Computed values

YSeS (No. 14) was studied in r2SCAN meta-GGA, where its absorption cross section per unit volume of a small sphere in water from 400 to 700 nm equals 15 μm²/μm³ and its absorption cross section per unit volume of a small sphere in water from 700 to 1350 nm equals 1.6 μm²/μm³.